Simulation summary

H-terminated GaN(0001̄), neutral O atom on N's site, H on three top atoms in four, 1.05 nm² cell by RPBE//r2SCAN+rVV10 (remark: r2SCAN+rVV10 missed its lab check; its electronic state is in doubt; the polar slab has an unscreened field) -> segregation energy from the fifth atomic layer to the top atomic layer (a threefold site) (negative if favourable) -0.75 eV
H-terminated GaN(0001), neutral Mg atom on Ga's site, H on three top atoms in four, 1.05 nm² cell by r2SCAN+rVV10 (remark: this method missed its lab check; the polar slab has an unscreened field) -> segregation energy from the fifth atomic layer to the top atomic layer (a threefold site) (negative if favourable) -0.33 eV, third-atomic-layer segregation energy referenced to the fifth atomic layer (negative if exothermic) 0.05 eV